First-principles data

* intermetallic LuScZnIn in #139: rev-vdW-DF2 (remark: doubtful: it includes the strain energy of another functional's geometry) energy relative to the composition-weighted average of Sc$_{2}$ZnIn and Lu$_{2}$ZnIn in their P4/mmm forms 3.850 meV atom⁻¹